Computed values

formula	system	functional	remark	result
SiHMe3 adsorbed on hydroxylated α-Al2O3(0001), with 15.3 bridging OH per nm²	molecularly adsorbed at 0.73 per nm²	ωB97M-V//r²SCAN+rVV10	not checked against measurements	adsorption energy, defined as E(adsorbate/surface) − E(surface) − E(free adsorbate) -0.46 eV
Cl_Si at the Σ11 (113)[1-10] symmetric tilt grain boundary in CaF2-type CoSi2	one solute per 0.94 nm² of GB, occupying the most loosely packed Si site	DFT-r2SCAN	not checked against measurements; may not be fully relaxed	solute segregation energy, referenced to a substitutional site in bulk CoSi2 (negative values favour segregation) -1.22 eV
Ru(PhEt)(chd) adsorbed on Ru(10-11)	PhEt: ethylbenzene, chd: 1,3-cyclohexadiene	r²SCAN+rVV10//rev-vdW-DF2	the same calculation in rev-vdW-DF2 missed its lab check on binding energies	harmonic Gibbs free energy of adsorption at 10 Pa and 200 °C -1.19 eV; harmonic Gibbs free energy of adsorption at 10 Pa and 300 °C -0.90 eV; harmonic Gibbs free energy of adsorption at 10 Pa and 400 °C -0.61 eV
hydroxylated monoclinic HfO2(-111) surface (2.3 terminal OH/nm², 2.3 bridging OH/nm²)	N atom (in C3H8HfN; bonded to 2 C and Hf) of the adsorbed product of the step O-H* + (O)2Hf(NEtMe)2* → (O)3Hf(NEtMe)* + HNEtMe (earlier: Hf(NEtMe)4 binds at O-H and loses NEtMe as HNEtMe, then the grafted group loses NEtMe as HNEtMe to another O-H), adsorbate coverage of 0.76 per nm²	PBEsol ΔSCF on r²SCAN+rVV10 geometries	not checked against measurements; the product may have lower forms	N 1s core-electron binding energy (CEBE) relative to that of N with 2 C and one Hf as bonded neighbors in the free TEMAH molecule 0.01 eV
Ga-substituted AlN in the zinc blende structure, with a Ga cation site fraction of 50%	stress-free, Al24Ga24N48 SQS supercell, one configuration	HSE06 on r²SCAN+rVV10 geometries	not checked against measurements	E − Ewz 29.0 meV per formula unit
gaseous TiMe4⁺	doublet, rearranged, cation of: tetramethyltitanium	ωB97X-D3(BJ)	-	stockholder (Hirshfeld) charge on Ti 0.63 e; net Hirshfeld spin population at the Ti site 0.97
isolated Ne⁰–Hf⁰ atom pair	lowest electronic state found, positive when Hf carries the partial positive charge	scalar-relativistic r²SCAN	-	electric dipole moment at an internuclear distance of 2 Å -2.05 D; electric dipole moment at an internuclear distance of 2.2 Å -1.82 D; electric dipole moment at an internuclear distance of 2.4 Å -1.31 D; electric dipole moment at an internuclear distance of 2.6 Å -0.99 D; electric dipole moment at an internuclear distance of 2.8 Å -0.72 D; electric dipole moment at an internuclear distance of 3 Å -0.73 D
F⁻-assisted hydrolysis of the Si–N bond in the silicon nitride cluster model SiF3-N(SiH3)2 in aqueous solution	extra explicit waters: 3, etchant: 1 M, mechanism: associative	LC-ωPBE-D3(BJ)/SMD//B3LYP-D4	this method missed its lab check; in ωB97M-V/SMD it lies below a neighboring minimum, so is no barrier from that side	G_rel of the 3rd TS (2 H transfers, T = 25 °C, separated reactants as reference) 19.3 kJ/mol; Gibbs energy change from the isolated reactants to the fifth transition state (H transfer) at 25 °C 6.6 kJ/mol; Gibbs free energy of TS6 (Si-N bond cleavage) relative to the separated reactants at 25 °C 5.7 kJ/mol